amorphous Si3N4 surface with 4.3 NH2 nm⁻² and 4.3 NH nm⁻², reaction N-H* + Ru(tmm)(CO)3 → N-Ru(CO)3(tmm·H)* (Ru(tmm)(CO)3 = tricarbonyl(trimethylenemethane)ruthenium) at a full inhibitor layer of CF3COOH (bound by CF3COOH + NH2* → C2O2F3* + NH3; 3.4 per nm²), less one molecule per cell,, in-plane cell area 1.16 nm²
functional: ωB97M-V//r2SCAN+rVV10
remark: not checked against measurements; its edge-sharing tetrahedra may be unusually reactive; one patch of a glass that a learned potential made; the slab has a lower form
energy of the adsorbed products relative to the separated reactants: -0.15 eV

a-SiO2 slab with 4.1 surface OH per nm², reaction MeSO3H → O3SMe* + H* (by O-H scission, opening one of the surface's Si-O bonds; MeSO3H = methanesulfonic acid), in-plane cell area 1.45 nm²
functional: rev-vdW-DF2//r2SCAN+rVV10
remark: not checked against measurements; one patch of a glass that a learned potential made; the slab has a lower form
energy of the adsorbed products relative to the separated reactants: -1.08 eV

the reaction Al(CH2CHCH2)I* → AlI* + CH2CHCH2* on Al/Co-terminated CoAl(110)
functional: RPBE//rev-vdW-DF2
remark: this method puts whole depositions too far uphill
ΔE of reaction with adsorbates at infinite separation: -0.42 eV

reaction Ru(EtCp)(dmpd)* + O* → Ru(CH3C(CH2)CC(CH2)CH3)(EtCp)* + OH* on Ru(10-11), dmpd: 2,4-dimethylpentadienyl
functional: r2SCAN+rVV10//rev-vdW-DF2
remark: this method puts whole depositions too far uphill
ΔE of reaction with adsorbates at infinite separation: -2.69 eV